DFT results

r2SCAN+rVV10 gives CsScSe3Zn (space group Cmcm) an electron effective mass m_e* along the a direction of 0.49 m_0, an effective electron mass in the c direction of 1.1 m_0 and an electron m* (∥ b) of 26 m_0. r2SCAN+rVV10 gives C24H22Mn3N28 (space group C2) an effective electron mass in the c direction of 8.3 m_0, an electron m* (∥ b) of 15 m_0 and an electron effective mass m* parallel to the reciprocal axis a* of 44 m_0. r2SCAN gives F6LiRaRh (space group P312) an ab-plane effective electron mass of 11 m_0 and an effective electron mass in the c direction of 12 m_0. r2SCAN predicts that K4SnO4 (space group P-1) has an electron effective mass along an axis tilted 15 degrees from [1−11] of 0.47 m_0, an electron effective mass along an axis tilted 16 degrees from [10−1] of 0.48 m_0 and an electron effective mass at 17° from the b axis of 0.49 m_0.